Computed values

DFT-r2SCAN run on Pbcn-phase HfO2 with Ti substituting 6.25% of the cations, clamped to the polar phase's (001) plane at 0% biaxial strain, in its own lowest orientation, one quasi-random Hf30Ti2O64 cell (remark: not checked against measurements) finished: energy relative to the polar orthorhombic Pca2_1 film = 24.5 meV per formula unit
r2SCAN ΔSCF run on amorphous In-Ga oxide (In:Ga = 1:5), Ga atom (with a share of the trapped electrons; neighbours O at 1.86, 1.95 and 1.97 Å; nearest metal In at 2.62 Å; 1.04 Å from the defect) at an O vacancy (charge 0; the missing O was bonded to 2 In and 2 Ga; nearest metals Ga at 1.0 Å, Ga at 2.2 Å, In at 2.2 Å, In at 2.8 Å and Ga at 3.2 Å) (remark: not checked against measurements; a learned potential made the glass) finished: ΔBE(Ga 2p) relative to the Ga mean in the defect-free film = -0.23 eV
rev-vdW-DF2 run on atomic Al adsorbed on Al/Cu-terminated η2-CuAl(001) (axes b < c < a) finished: Bader net charge Q_ads = 0.25 e, ΔWF on adsorption, 1.23 nm² per adsorbate = 0.18 eV, highest harmonic wavenumber of the adsorbate = 209 cm⁻¹
r2SCAN+rVV10 run on SiMe3Cl adsorbed on bare anatase TiO2(001), coverage 0.78 per nm², intact (remark: the real surface's reconstruction is left out; the surface is metastable, as it has a lower form; at best metastable, as a reacted form is lower in r2SCAN+rVV10) finished: min. d(Cl–Ti), adsorbate Cl to surface Ti = 2.67 Å, largest Δd(Si-Cl) on adsorption = 0.058 Å
ωB97M-V/SMD//B3LYP-D4 run on the aqueous oxidation of the Si-Ge bond of SiH-Ge at a corner of a ten-atom cage cut from silicon and capped with H, as on a (111) face, with Si elsewhere (a cluster model of SiGe) by peracetic acid, 3 further explicit waters, etchant at 1 mol/L, one-step oxidation (remark: this method missed its lab check; ωB97M-V's barriers for Ge and SiGe are far above those from measured etch rates) finished: gas-phase electronic component of the free-energy barrier at 25 °C = 129.1 kJ/mol, contribution of implicit solvation to the free energy of activation at 25 °C = -63.2 kJ/mol, ΔZPVE term in ΔG‡ (25 °C) = -1.4 kJ/mol, thermal enthalpy contribution to the Gibbs free energy of activation at 25 °C = 2.0 kJ/mol, entropic contribution (−TΔS‡) to the Gibbs free energy of activation at 25 °C = 53.9 kJ/mol
DFT-HSE06 run on Ge, Co substitutional (Co_Ge), at the measured lattice, charge 0, spin 1/2, about C3v symmetry, nucleus: Ge with 4 Ge at 2.45 Å, 6.18 Å from the atom with the most spin, mean of 3 alike (remark: may be spin-contaminated) finished: Voronoi atomic spin population ρ = -0.008 electrons, site-projected net spin of s character (PAW sphere) = 0.002 electrons, p contribution to the site's PAW-sphere spin magnetisation = -0.008 electrons
HSE06 on r2SCAN geometries run on In-Ga-Zn oxide (amorphous, 5:1:6 metal atomic ratio), O atom (bonded to 2 In and 2 Zn; 3.83 Å from the defect) at interstitial H (charge -1; as a hydroxyl; nearest metals Zn at 2.4 Å, Zn at 2.4 Å, In at 2.6 Å, In at 2.7 Å and Ga at 3.1 Å) (remark: such values missed their lab check; a learned potential made the glass; it may ionize in a larger cell; metals trap two of the electrons, and in HSE06 such forms are almost never as stable as charge +1) finished: C_Q (e²qQ/h) of ¹⁷O = -2.10 MHz
transition-state theory on r2SCAN+rVV10 run on amorphous Si:H at 10 at.% H concentration (cell composition H12Si108), reaction Si-H + HCl → Si-Cl + H2 of one molecule with one Si-H bond, at one 1.49 Å bond picked for a low transition state, with the attacked Si bonded to H at 1.49, Si at 2.40, Si at 2.44 and Si at 2.47 Å, and the leaving H to 1 Si (remark: not checked against measurements; a learned potential made the glass; other bonds change too; may be several orders of magnitude too high; the highest of 2 saddles; a higher saddle may lie on the way; no tunnelling or back reaction) finished: log₁₀ of the elementary-step rate constant in s⁻¹ once the molecule has reached the bond, at 25 °C = -4.8